Simulation summary

rhombohedral Ag2Nb4O11 [R3c] | r²SCAN | VB1–VB2 splitting: 0.00 eV
trigonal CsInSnBr6 [P312] | r2SCAN+rVV10 | VB1–VB2 splitting: 1.13 eV